Simulation summary

## Cs$_2$PbO$_2$ [P-1], carbon substitutional on oxygen (C$_{O}$)
the study of a defect (r2SCAN+rVV10, against HSE06's band edges) results
defect's formation energy in mid-gap, under the growth that favours it: 5.14 eV

## NaSmCoWO$_6$ [P2$_1$]
r2SCAN+U results
remark: 4f moments left out
net moment: 0.00 μB per atom

## K2SiP2 [Ibam]
r2SCAN+rVV10 results
energy of formation: -0.61 eV per atom

## Ta [Im-3m], (100) surface
DFT (r2SCAN) results
work function: 3.77 eV
measured: work function = 4.1 eV (single crystal, (100) face, recommended from several methods)

## BaTi6O13 [P-1], Bi on Ti's site
the study of a defect (r2SCAN, against HSE06's band edges) results
defect's formation energy in mid-gap, under the growth that favours it: 1.76 eV

## orthorhombic zinc silicon nitride
hybrid DFT (HSE06) results
energy of formation: -0.88 eV per atom

## TaOs$_3$ [Pm-3m]
DFT (r2SCAN) results
bulk modulus: 358 GPa

## NaHoTe$_2$(10-14) [R-3m]
band alignment in G0W0 (on r2SCAN's bands) results
remark: about 1.8 eV less on a face of like energy; 4f levels left out
ionisation energy by G0W0: 5.83 eV
electron affinity by G0W0 at the most stable face: 3.40 eV

## Er2Zr3Sn4 [P21/c]
DFT (r2SCAN) results
volume: 24.4 Å³ per atom

## Ag2Al2Te3Se [C2], face: (1 1 -1)
a search for surface states (r2SCAN+rVV10) results
remark: may differ on a face or cut of like energy
theoretical gap at the face: 1.63 eV

## Fe9Co7 [Pm-3m]
DFT (PBEsol) results
energy of formation: -0.01 eV per atom

## Ca$_{23}$GaZr$_4$O$_{32}$ [Cm]
r2SCAN0 results
remark: the magnetic order is undecided
net moment: 0.02 μB per atom